First-principles data

At the DFT-HSE06 level, CaCuAsF in P4/nmm, no. 129 (on the lattice of SrCuAsF) shows a DOS near EF (about ±0.2 eV) of 0.328 states/eV per atom.
According to rSCAN, RuCo2Ni in Cm has a DOS near EF (about ±0.2 eV) of 1.046 states/eV per atom, a mean Fermi velocity ⟨vF⟩ of 2.814 10⁵ m/s, a near-EF spin polarization of -35.16 % and a maximum local spin moment of 1.918 μ_B.
At the MS2 level, PtNi4 in I4/m (+1.6% biaxial strain in the (001) plane) shows a DOS near EF (about ±0.2 eV) of 1.044 states/eV per atom, a near-EF spin polarization of -68.73 % and a maximum local spin moment of 0.899 μ_B.
At the DFT-r2SCAN level, V4Ni3Co in P4/mmm shows a DOS near EF (about ±0.2 eV) of 1.352 states/eV per atom.
According to DFT-r2SCAN, HfFe₄Pt in F4̄3m, no. 216 (spins up-up-down-down) has a DOS near EF (about ±0.2 eV) of 1.047 states/eV per atom and a maximum local spin moment of 2.323 μ_B.
According to DFT-PBEsol, CuPd₅Cd₂ in I4/mmm, no. 139 (on the lattice of AgPd5Cd2) has a DOS near EF (about ±0.2 eV) of 0.659 states/eV per atom.
At the r²SCAN+SOC level, NiAg₅In₄ in C2/m, no. 12 (+2.4% biaxial strain in the (001) plane, other dimensions held) shows a DOS near EF (about ±0.2 eV) of 0.426 states/eV per atom.
According to DFT-HSE06, MgPt₄Ag in F4̄3m, no. 216 (remark: doubtful) has a DOS near EF (about ±0.2 eV) of 0.369 states/eV per atom.